| crystal | system | functional | remark | total spin magnetisation in charge state +2 [μ_B] |
|---|---|---|---|---|
| N on C's site with added H near the interface of nitrided SiO2 on the polar faces of 4H-SiC | 6.4 Å into the 4H-SiC from interface 1 (4H-SiC Si face (0001), SiO2 nitrided) | DFT-HSE06 | one site in one model; its depth differs with its charge | 0.00 |